First-principles data

HSE06 gives TiTa5Ge3 (R3) (-0.8% biaxial strain in the (0001) plane) a density of states within about 0.2 eV of the Fermi level of 0.328 states/eV per atom, an energy relative to the unstrained cell of 1.190 meV/atom and a mean in-plane stress, positive in tension of -1.466 GPa.

BEEF-vdW predicts that Li4Sr4As3P (Pm) (at 3 GPa) has a volume of 21.6 Å³/atom.

PET-OMAD-S (machine-learned potential) gives Ti2Co3Ir (R-3m) ([11-20]–[0001] shear strain: +1.12%) an energy relative to the unstrained cell of 0.600 meV/atom and a shear stress of 1.342 GPa.

r2SCAN predicts that pseudowollastonite-type strontium metasilicate (uniaxially strained by +2.4% along [010], zero transverse strain) has an energy relative to the unstrained cell of 2.593 meV/atom and a uniaxial stress, positive in tension of 2.610 GPa.

HSE06 predicts that Ti5C2N3 (Immm) (+1.5% biaxial strain in the (001) plane) has a calculated band gap of 0.00 eV.

r2SCAN gives CuZnAlSe3 (Cm) a mean electron effective mass of 0.13 m_e.

r2SCAN predicts that RuRhFe2P4 (Pm) has a largest spin moment on one atom of 0.790 μB.

r2SCAN predicts that tin ditelluride (Pa-3) ((111) in-plane biaxial strain of +1.5%) has a lattice constant a of 7.618 Å, a density of 5.624 g/cm³, a mean distance to the nearest neighbour of 2.919 Å, a shortest distance from Sn to its first shell of neighbours of 3.200 Å, a longest distance from Sn to its first shell of neighbours of 3.239 Å and a strain normal to the (111) plane of -2.396 %.

LDA predicts that Pb2MgSe3 (Immm) ((001) in-plane biaxial strain of +1%) has a volume of 25.5 Å³/atom.

PBEsol gives Mg4PdCu3 (P4/mmm) a lowest optical phonon at the zone centre (negative if imaginary) of 45.69 cm⁻¹.

SG4 gives TlHBr2 (I4/mcm) an elastic constant C33 of 16.23 GPa, an elastic constant C44 of 6.24 GPa, a Poisson's ratio (Hill average) of 0.313, a longitudinal speed of sound in a polycrystal of 2.108 km/s, a transverse speed of sound in a polycrystal of 1.100 km/s and an elastic Debye temperature of 122.0 K.

MS2 predicts that NbSn2S2Se4 (P3m1) ((0001) in-plane biaxial strain of -2.4%) has a density of states within about 0.2 eV of the Fermi level of 0.504 states/eV per atom.

LDA gives SnGe2SSe5 (Cm) (remark: doubtful: the gap is so narrow that the bands may be crossed or inverted) a calculated smallest direct gap of 0.588 eV.

r2SCAN gives Co2Pt2Ni3 (R-3m) a volume of 12.3 Å³/atom.

revTPSS gives SnSi8C (R3m) (remark: doubtful) a density of states within about 0.2 eV of the Fermi level of 0.133 states/eV per atom.

PET-OMat-S (machine-learned potential) gives Hf3V3GeSi2 (P-62m) (remark: without LO-TO splitting) a highest zone-center phonon frequency of 352 cm-1.

HISS predicts that Cu4AlInS6 (Cm) (-1% uniaxial strain along [001]) has a volume of 19.0 Å³/atom.

MACE-MPA-0 (machine-learned potential) predicts that CaMg2P2 (I4/mmm) has a lowest optical phonon at the zone centre (negative if imaginary) of -43.49 cm⁻¹.

HSE06 predicts that aluminum monoxycarbide (R-3m) has a calculated smallest direct gap of 1.766 eV.

r2SCAN+rVV10 gives K2PdHg2Cl8 (C2/m) (remark: doubtful) a hole mass (harmonic mean over directions) of 3.221 m_e.

r2SCAN predicts that CdSn2Se3 (Immm) has a formation energy of -0.48 eV/atom.

PBEsol predicts that Sc4RhAu2Ga (R-3m) (at 3 GPa) has a volume of 17.7 Å³/atom.

r2SCAN+rVV10 gives MnC18N5H16O4 (P-1) a lattice constant a of 6.195 Å, a lattice constant b of 6.487 Å, a lattice constant c of 11.76 Å, a density of 1.700 g/cm³, a mean distance to the nearest neighbour of 1.175 Å and a shortest distance from O to its first shell of neighbours of 1.309 Å.

EAM (force field) predicts that Co4CuAl5 (R-3m) has a volume of 13.2 Å³/atom.